* Nd3TiAs5 (neodymium titanium arsenide) in P6_3/mcm: r²SCAN+rVV10 (remark: 4f moments left out) total magnetic moment per atom 0.0 μB/atom